[r2SCAN] orthorhombic Y4CuTe3 (yttrium copper telluride) in Cmcm, no. 63, (0 1 0) surface: WF = 3.33 eV
[r2SCAN] W4Mo in I4/m, (501) surface: WF = 4.25 eV
[r2SCAN+rVV10] orthorhombic CuPtSbS2(1 3 0) surface in Cmc2_1, no. 36: WF = 5.14 eV
[r2SCAN] rhombohedral Ta-Mo compound Ta2Mo5(11-23) surface in R-3m, no. 166: WF = 4.09 eV
[r2SCAN] W2O5 in Cmmm, (100) surface: WF = 4.20 eV
[r2SCAN] monoclinic ScZr4N4 (scandium zirconium nitride) in C2/m, no. 12, (2 0 1) surface: WF = 3.10 eV
[r2SCAN] hexagonal W-Os compound WOs3(10-13) surface in P6_3/mmc, no. 194: WF = 4.71 eV
[r2SCAN] tetragonal YCo9Si4 (yttrium cobalt silicide) in I4/mcm, no. 140, (1 1 0) surface: WF = 4.02 eV
[rev-vdW-DF2] tetragonal Ta5Se2 (tantalum selenide) in I4/mmm, no. 139, (0 0 1) surface: WF = 4.06 eV
[r2SCAN+rVV10] InSn3Bi in P21/m, (101) surface: WF = 4.15 eV
[r2SCAN+rVV10] tetragonal Sc2GeS(1 0 0) surface in I4_1/amd, no. 141: WF = 4.07 eV
[r2SCAN] orthorhombic Lu-Pd compound Lu3Pd(0 1 1) surface in Pnma, no. 62: WF = 3.34 eV
[PBEsol] hexagonal Hf2GeN(10-11) surface in P6_3/mmc, no. 194: WF = 3.81 eV
[r2SCAN+rVV10] Y6Bi5Te in C2/m, (131) surface: WF = 3.61 eV
[r2SCAN+rVV10] CaBi2 in Cmcm, (021) surface: WF = 4.19 eV
[r2SCAN] orthorhombic HfTa2Si6 (hafnium tantalum silicide) in C222, no. 21, (2 0 1) surface: WF = 4.26 eV